{"compound": "ScAg2", "space_group": "I4/mmm", "method": "PET-OMAD-S (machine-learned potential)", "volume [Å³/atom]": 18.0}